Computed values

compound & space group & system & functional & remark & result \\
\hline
AgCu₈ & R-3 & - & PET-MAD-S 1.6 (machine-learned potential) & - & elastic stiffness constant C44 41.44 GPa; Poisson's ratio from the Hill-averaged bulk and shear moduli 0.338; longitudinal wave velocity of the polycrystalline aggregate 4.512 km s⁻¹; shear sound speed (polycrystalline) 2.234 km s⁻¹; Debye characteristic temperature from elastic data 324.6 K \\
MnN₃Sr₃(0001) surface & P6₃/m & 7.8-Å-thick slab & PBEsol+DMFT & - & max. long-lived d moment (PM state) 2.002 μ_B; maximum instantaneous local moment of a d shell 2.464 μ_B \\
Al₃Mo₂V₂ & R-3m & neutral Mo-on-Al antisite defect (Mo_Al) (14-fold site), 28-atom cell, μi = μi(pure element) & vdW-DF-C09 & doubtful: it includes the strain energy of another functional's geometry & E_f 0.44 eV \\
CoNi₃Pd(11-20) surface & R3m & 5.1-Å-thick slab & DFT (r2SCAN) & - & γ_surf 2.07 J/m2 \\
Tl2O6BrCl & R3m & - & BEEF-vdW & - & effective mass of electrons 0.91 m_e \\
In₂MgSc₃(110) surface & P4/mmm & 7.5-Å-thick slab & MACE-MPA-0 (machine-learned potential) & - & γ_surf 0.95 J/m2 \\
Sc₂SnZn₂ & - & (100) slab, film thickness ~10 Å, plane indexed on the ordered lattice, Lu replacing the outermost Sc atoms & DFT (PBEsol) & - & WF 3.48 eV \\
Hf4SbAs2P & P-6m2 & Sn substituting for Sb, 1 in 4 & hybrid DFT (HSE06) & - & substitution energy E_sub 0.80 eV \\